We ran r2SCAN+U on NaCo(CO3)2 [No. 148] and found that its nearest neighbours (C–O) is 1.28 Å, its nearest neighbours (Co–O) is 1.92 Å and its nearest neighbours (Na–O) is 2.35 Å.